Computed values

the gas-phase dissociative ionization e⁻ + SiH3(OPh) → SiH3⁺ + OPh + 2 e⁻ was studied in ωB97M-V//ωB97X-D3(BJ) (remark: not checked against measurements), where its thermochemical threshold at 0 K equals 11.93 eV.
Within B2GP-PLYP-D3(BJ)//ωB97X-D3(BJ), the gas-phase ion-pair formation e⁻ + Ru(allyl)2(CO)2 → Ru(allyl)(CO)2⁻ + allyl⁺ + e⁻ (remark: not checked against measurements) is found to have a thermochemical threshold at 0 K of 8.47 eV.
Within r2SCAN-D4//ωB97X-D3(BJ), the gas-phase dissociative electron attachment e⁻ + SiCl2(NHMe2) → SiCl(NHMe2) + Cl⁻ (remark: not checked against measurements) is found to have a thermochemical threshold at 0 K of 0.82 eV.
the gas-phase dissociative ionization e⁻ + Ir(PMe3) → Ir⁺ + PMe3 + 2 e⁻ was studied in CCSD(T)//ωB97X-D3(BJ) (remark: not checked against measurements; a large triples correction; a ground state's spin is unsure), where its thermochemical threshold at 0 K equals 11.51 eV.
Within ωB97M-V//ωB97X-D3(BJ), F⁺ fragment ion production via e⁻ + TiF<sub>4</sub>(OH<sub>2</sub>) → TiF<sub>3</sub>(OH<sub>2</sub>) + F⁺ + 2e⁻ in the gas phase (remark: not checked against measurements) is found to have a thermochemical threshold at 0 K of 22.74 eV.
Within PBE0-D3(BJ)//ωB97X-D3(BJ), the gas-phase dissociative ionization e⁻ + SnCl2(OiPr) → SnCl2⁺ + OiPr + 2 e⁻ (remark: not checked against measurements) is found to have a thermochemical threshold at 0 K of 11.20 eV.
Within CCSD(T)//ωB97X-D3(BJ), the gas-phase reaction e + SiCl<sub>3</sub>(OH) → OH⁺ + SiCl<sub>3</sub> + 2e (remark: not checked against measurements) is found to have a thermochemical threshold at 0 K of 18.51 eV.
Within PBE0-D3(BJ)//ωB97X-D3(BJ), the gas-phase dissociative electron attachment e⁻ + TiH3 → TiH2⁻ + H (remark: not checked against measurements; a ground state's spin is unsure) is found to have a thermochemical threshold at 0 K of 1.75 eV.